{"compound": "Hf5MnRh4", "space_group": "P4/mmm", "method": "TM", "theoretical band gap [eV]": 0.00}